Calculated properties

Formula & Space group & Case & Functional & Quadrupole coupling eQVzz/h of ⁷³Ge [MHz] & Net spin on the atom (in its Voronoi cell) [electrons] \\
\hline
rutile GeO$_{2}$ & P4$_{2}$/mnm & $\mathrm{V_{Ge}}$, charge -3, spin 1/2, about C1 symmetry, nucleus: Ge with 6 O at 1.86 to 1.92 Å, 1.92 Å from the atom with the most spin & PBEsol on HSE06 geometries & 9.75 & -0.006 \\